[optPBE-vdW] nickel(IV) oxide (space group P6₃mc), atomically thin sheet, 1 monolayer: cleavage energy E_cl = 0.38 J/m2